DFT results

| Compound | Space group | System | Method | Remark | Result | experimental value |
|---|---|---|---|---|---|---|
| tetragonal Nb$_{5}$Bi | No. 131 | - | r2SCAN, for the best-conducting or the mean polarisation | above a zero of ε1 at 0.52 eV that is too damped to count | E$_{pl}$ of the lowest plasmon mode (best-conducting or average polarization) 19.96 eV | - |
| trigonal Ra$_{5}$Ta$_{4}$O$_{15}$ | No. 164 | - | MPB, on r2SCAN with the gap of HSE06 | - | minimum pitch between two waveguides at 450 nm 713 nm | - |
| Ca2Ni3O8 | C2/m | - | derived from AMSET without the carriers' screening of phonons (r2SCAN's bands fitted to HSE06's, with spin-orbit coupling), and from the phonons' Boltzmann equation (r2SCAN+U) | - | maximum p-type thermoelectric figure of merit at 600 K (κ$_{L}$ scaled from 300 K) 0.0211 | - |
| CaCu6In6 | Immm | - | DFT (r2SCAN) | - | theoretical density 8.09 g/cc; decomposition energy (negative if stable) 15 meV atom⁻¹; atomization energy per atom 3.22 eV atom⁻¹; total density of states (TDOS) at E$_{F}$ 0.30 per eV per atom | - |
| pyrochlore La$_{2}$Ti$_{2}$O$_{7}$(110) slab | No. 227 | - | DFT (r2SCAN) | - | specific surface energy 0.95 J m-2 | - |
| orthorhombic Pt$_{3}$Ge$_{2}$(130) slab | No. 63 | - | DFT (r2SCAN) | - | WF 5.00 eV | - |
| monoclinic Sr$_{2}$LaSbO$_{6}$ | No. 14 | wavelength: 193, thickness: 1000, diameter: 30, bias: 2, gap: HSE06, bands: hse06 | a photodiode's simulation (drift-diffusion, with HSE06's gap and carriers and r2SCAN's spectrum) | - | photodiode 3 dB bandwidth 7.11 GHz; QE at 193 nm 100 %; bandwidth-efficiency product 7.11 GHz; saturation photocurrent density 2167.3 A/cm² | - |
| NaPt2Se3 | P63mc | - | DFT (r2SCAN) | - | computed E$_{g}$ 1.18 eV | - |
| monoclinic SrBi$_{2}$ | No. 11 | - | G₀W₀@r2SCAN | - | hot-electron lifetime at 2 eV (G0W0) 7.4 fs; G0W0 electron inelastic mean free path at 2 eV 4.8 nm; G0W0 electron inelastic mean free path at 5 eV 1.2 nm; τ$_{h}$ at 2 eV (G₀W₀) 7.4 fs; inelastic scattering length of holes at 2 eV in the G0W0 approximation 3.4 nm | - |
| Mn2Fe5Al | R-3m | - | DFT (r2SCAN) | - | E$_{form}$ 0.04 eV atom⁻¹ | - |
| Mn3Co4Ge6 | Cmm2 | (001) surface | DFT (r2SCAN) | - | specific surface energy 1.27 J m-2 | - |
| Dy5As4S | I4/m | - | DFT (r2SCAN) | - | phonon-limited resistivity at 300 K along the most conductive direction (r2SCAN, with any spin-orbit correction) 18.14 uOhm cm | - |
| bct Sn | I4/mmm | - | DFT (r2SCAN) | - | theoretical density 7.22 g/cc; decomposition energy (negative if stable) 241 meV atom⁻¹; total density of states (TDOS) at E$_{F}$ 0.50 per eV per atom | Sn (white tin, I41/amd): density 7.28 g/cm³ (293 K) |
| tetragonal KAlTe$_{2}$ | No. 140 | - | B3LYP | - | computed minimum vertical gap between the valence and conduction bands 2.99 eV; computed electronic band gap E$_{g}$ with SOC included 2.75 eV; theoretical density 3.77 g/cc; decomposition energy (negative if stable) 31 meV atom⁻¹ | - |
| Hf2GeSi | Amm2 | - | r2SCAN, from the optical spectrum | - | conduction-electron plasma energy 3.50 eV | - |
| tetragonal BaCdPF | No. 129 | - | PBEsol, with HSE06's band energies | - | μ(m*$_{DOS}$/m$_{0}$)^(3/2) for electrons 22 cm2/V·s; electron mobility along the c axis of a tetragonal, trigonal or hexagonal crystal 26 cm2/V·s | - |